First-principles data

Formula, Symmetry, Case, Theory, Remark, Result
rutile tin dioxide, -, (001) in-plane biaxial strain of -0.5%, PBEsol+SOC, -, hole conductivity effective mass (directional harmonic mean) 1.372 m_e
tetragonal ordered ZnS₀.₅Te₀.₅, P4̄m2, (001) in-plane biaxial strain of +2.4%, TASK, -, hole conductivity effective mass (directional harmonic mean) 0.339 m_e
rhombohedral CaCS₃, R3̄c, -, DFT-PBE, -, hole conductivity effective mass (directional harmonic mean) 1.242 m_e
trigonal ZnSiN₂ (zinc silicon nitride), P3m1, (0001) in-plane biaxial strain of +1%, PBE+D3(BJ), -, hole conductivity effective mass (directional harmonic mean) 0.690 m_e; energy relative to the unstrained structure 2.560 meV per atom; direction-averaged in-plane stress σip (positive for tension) 3.805 GPa
rock-salt strontium sulfide, -, "+1.5% (001) biaxial strain, out-of-plane dimension fixed", DFT-PBE, -, hole conductivity effective mass (directional harmonic mean) 0.533 m_e
BN, F-43m, +1.2% uniaxial strain along [110], non-SCC DFTB (tight binding), -, hole conductivity effective mass (directional harmonic mean) 0.637 m_e; energy relative to the unstrained structure 1.808 meV per atom; tension-positive uniaxial stress 7.473 GPa
rhombohedral MgInAlO₄, R3m, -, DFT-PBEsol, -, hole conductivity effective mass (directional harmonic mean) 2.518 m_e; shear modulus (VRH average) 67.57 GPa; VRH Young's modulus 178.7 GPa; elastic stiffness constant C11 255.5 GPa; elastic stiffness constant C12 132.1 GPa
smithsonite (zinc carbonate), R3̄c, -, DFT-PBEsol, -, hole conductivity effective mass (directional harmonic mean) 1.658 m_e; shear modulus (VRH average) 55.25 GPa; VRH Young's modulus 145.3 GPa; elastic stiffness constant C11 257.9 GPa; elastic stiffness constant C12 116.6 GPa
KAs4O6Cl, P6/mmm, -, DFT (LDA), -, hole conductivity effective mass (directional harmonic mean) 1.276 m_e
hexagonal lanthanum oxide, -, -, WC, doubtful, hole conductivity effective mass (directional harmonic mean) 1.880 m_e
cubic perovskite CsCdF3, Pm-3m, +2% biaxial strain in the (001) plane, rSCAN, doubtful, hole conductivity effective mass (directional harmonic mean) 0.964 m_e
orthorhombic In₂AlN₃, Imm2, in the Ga₂AlN₃ lattice, DFT-PBEsol, doubtful, hole conductivity effective mass (directional harmonic mean) 0.407 m_e